At the HSE06 level, a GeO2(110) slab (space group C2/m) (film thickness 11.3 Å) shows a mean nearest-neighbour (NN) spacing of 1.818 Å, a height difference between the highest and lowest nuclei in the film of 10.97 Å and a minimum interatomic distance of 1.733 Å.